Calculated properties

We ran r²SCAN on an O atom (neighbours Zn at 2.17 Å (which has 5 O), In at 2.27 Å (5 O), In at 2.28 Å (5 O), In at 2.30 Å (5 O), In at 2.31 Å (6 O); 2.33 Å from the defect) at an O vacancy (charge 0; the missing O was bonded to 3 In; nearest metals In at 1.7 Å, In at 2.3 Å, In at 2.5 Å, In at 3.0 Å and In at 3.2 Å) in a-InZnO (In:Zn = 2:1) (remark: not checked against measurements; a learned potential made the glass; the structure isn't a minimum in HSE06; with the core hole its sign may differ) and found that its O 1s binding energy shift without final-state effects, relative to the O average in the defect-free film is 0.43 eV and its O 1s BE shift (initial state only, same atom, defective minus pristine) is 0.37 eV.
When an O atom (bonded to 2 In and 1 Ga; 3.98 Å from the defect) at an O vacancy holding one H (charge +1; as H on metal; the missing O was bonded to 4 In; nearest metals In at 2.1 Å, In at 2.2 Å, In at 2.3 Å, In at 2.8 Å and In at 3.8 Å) in a-InGaZnO (In:Ga:Zn = 4:1:1) is calculated with r²SCAN (remark: not checked against measurements; a learned potential made the glass; without the cell's charged background, about 0.2 eV higher per unit of positive charge; with the core hole its sign may differ), the O 1s binding energy shift without final-state effects, relative to the O average in the defect-free film is -0.23 eV and the O 1s BE shift (initial state only, same atom, defective minus pristine) is -0.29 eV.
When an O atom (bonded to 2 In and 1 Zn; 2.97 Å from the defect) at an O vacancy (charge +2; the missing O was bonded to 2 In and 2 Zn; nearest metals Zn at 2.1 Å, In at 2.2 Å, In at 2.3 Å, Zn at 2.4 Å and Zn at 3.2 Å) in a-InGaZnO (In:Ga:Zn = 5:1:6) is calculated with r²SCAN (remark: not checked against measurements; a learned potential made the glass; without the cell's charged background, about 0.2 eV higher per unit of positive charge; with the core hole its sign may differ), the O 1s binding energy shift without final-state effects, relative to the O average in the defect-free film is -0.40 eV and the O 1s BE shift (initial state only, same atom, defective minus pristine) is 0.01 eV.
We ran r²SCAN on an O atom (bonded to 3 Ga; 2.58 Å from the defect) at an O vacancy with two H 3.9 and 4.1 Å away (charge 0; as two H on metals; the missing O was bonded to 3 Ga; the metals nearest to the vacant site are Ga at 2.1 Å, Ga at 2.1 Å, Ga at 2.8 Å, Ga at 2.9 Å and Ga at 2.9 Å) in a-InGaO (In:Ga = 1:5) (remark: not checked against measurements; a learned potential made the glass; includes a lasting rearrangement of the glass; with the core hole its sign may differ) and found that its O 1s binding energy shift without final-state effects, relative to the O average in the defect-free film is 0.04 eV and its O 1s BE shift (initial state only, same atom, defective minus pristine) is -0.55 eV.
When an O atom (neighbours Zn at 1.90 Å (which has 4 O), Zn at 1.92 Å (4 O), Zn at 1.99 Å (4 O), In at 2.19 Å (5 O)) in a-InGaZnO (In:Ga:Zn = 2:1:3) (pristine, quenched model 7) is calculated with r²SCAN (remark: not checked against measurements; a learned potential made the glass), the O 1s binding energy shift without final-state effects, relative to the O average in the defect-free film is 0.17 eV.
When an O atom (bonded to 1 Ga and 2 Zn; 2.36 Å from the defect) at interstitial H (charge -1; as a hydroxyl; nearest metals Zn at 2.4 Å, Zn at 2.4 Å, Zn at 2.6 Å, Zn at 2.7 Å and Zn at 3.2 Å) in a-GaZnO (Ga:Zn = 1:1) is calculated with r²SCAN (remark: not checked against measurements; a learned potential made the glass; metals trap two of the electrons; includes a lasting rearrangement of the glass; without the cell's charged background, about 0.2 eV higher per unit of positive charge; with the core hole its sign may differ), the O 1s binding energy shift without final-state effects, relative to the O average in the defect-free film is -0.57 eV and the O 1s BE shift (initial state only, same atom, defective minus pristine) is 0.38 eV.
We ran r²SCAN on an O atom (bonded to 1 In, 2 Ga and 1 Zn; 3.86 Å from the defect) at interstitial H (charge -1; as H on metal; nearest metals In at 1.8 Å, In at 2.3 Å, In at 2.7 Å, In at 3.0 Å and Ga at 3.2 Å) in a-InGaZnO (In:Ga:Zn = 3:1:1) (remark: not checked against measurements; a learned potential made the glass; usually not the lowest form at this charge; without the cell's charged background, about 0.2 eV higher per unit of positive charge; with the core hole its sign may differ) and found that its O 1s binding energy shift without final-state effects, relative to the O average in the defect-free film is 0.17 eV and its O 1s BE shift (initial state only, same atom, defective minus pristine) is -0.05 eV.
When an O atom (bonded to 1 In and 3 Ga; to 3 Ga without the defect; 3.08 Å from the defect) at an O vacancy (charge 0; the missing O was bonded to 2 In and 2 Ga; nearest metals Ga at 1.6 Å, Ga at 1.7 Å, In at 2.6 Å, In at 2.8 Å and Ga at 3.4 Å) in amorphous In-Ga oxide (In:Ga = 2:1) is calculated with r²SCAN (remark: not checked against measurements; a learned potential made the glass; includes a lasting rearrangement of the glass; with the core hole its sign may differ), the O 1s binding energy shift without final-state effects, relative to the O average in the defect-free film is 0.52 eV and the O 1s BE shift (initial state only, same atom, defective minus pristine) is -0.06 eV.